{"compound": "Cu3Au3Nb2Se8", "space_group": "R3m", "system": "temperature: 600, bands: hse06, carriers: holes, doping: 19", "method": "strained cells' levels (r²SCAN, without spin-orbit coupling)", "holes' deformation potential [eV]": 1.0}
{"compound": "Nb3Si2", "space_group": "P4/mbm", "method": "r2SCAN", "energy of formation [eV per atom]": -0.70}